Simulation summary

Ba2 Cu1 Ge1 Si2 [Fmmm], Vac_Si^0, cell size N_atoms = 24 by r²SCAN => mean outward relaxation of the nearest neighbours around the defect 0.224 angstrom, largest displacement of a host atom 0.431 angstrom
Ir1 Ni1 Sc1 Ti1 [F-43m], Ti_Ir^0, cell size N_atoms = 32 by r²SCAN => mean outward relaxation of the nearest neighbours around the defect 0.041 angstrom, largest displacement of a host atom 0.048 angstrom
C3 Cr2 N5 Ti6 [P1], Vac_Ti^0 (site 1 of 6), cell size N_atoms = 32 by r²SCAN => mean outward relaxation of the nearest neighbours around the defect 0.080 angstrom, largest displacement of a host atom 0.123 angstrom
Ca2 Mn1 O7 V1 [Cm], Va_O^0 (site 5 of 5), cell size N_atoms = 33 by HSE06 => mean outward relaxation of the nearest neighbours around the defect 0.166 angstrom, largest displacement of a host atom 0.762 angstrom